{"compound": "Pb₃SnS₂Se₂", "space_group": "R3̄m, No. 166", "method": "optB86b-vdW", "remark": "doubtful: the gap is so narrow that the bands may be crossed or inverted", "computed minimum vertical band gap [eV]": 0.132}
{"compound": "Nb₃B₄", "space_group": "Immm, No. 71", "method": "MVS", "density of states within about 0.2 eV of the Fermi energy [states/eV per atom]": 0.282}
{"compound": "ScNbO4", "space_group": "C2/m", "method": "r²SCAN+D3(BJ)-ATM", "E_form [eV/atom]": -3.4}
{"compound": "ZnAlSbTe", "space_group": "R3m, No. 160", "method": "AK13", "CBM effective mass [mₑ]": 0.21}